Calculated properties

TiCl4 on hydroxylated wurtzite ZnO(0001) (5.6 bridging OH/nm²), undissociated, 0.92 molecules/nm² / r2SCAN+rVV10 (remark: the slab has an unscreened polarization field; a bond of the surface opens) / shortest interfacial Cl-Zn bond, adsorbate Cl to substrate Zn: 2.38 Å / shortest interfacial Ti-O bond, adsorbate Ti to substrate O: 1.68 Å / largest adsorption-induced change in Ti-Cl bond length: 0.351 Å
atomic Cl adsorbed on bare zinc-blende ZnS(110), areal density of adsorbates: 0.82 nm⁻² / r2SCAN+rVV10 (remark: the gap nearly closes, so it's sensitive to the cell and method) / shortest interfacial Cl-Zn bond, adsorbate Cl to substrate Zn: 2.20 Å